{"formula": "Sc2O3 (amorphous)", "case": "one H2 molecule, at one cell's bottleneck, in a ring of 4 Sc and 4 O atoms, centred 1.71 Å from the nearest atom of the undisturbed glass, closest contact H to O 1.76 Å", "xc": "rev-vdW-DF2 on r²SCAN+rVV10 geometries", "remark": "not checked against measurements; a learned potential made the glass; for the intact gas, which may also react with the glass", "activation energy of permeability (peak of the lowest-barrier path across the glass, gas-phase reference) [eV]": 1.85, "diffusion barrier (highest point on the lowest-barrier path through the glass, relative to the lowest-energy site) [eV]": 1.28}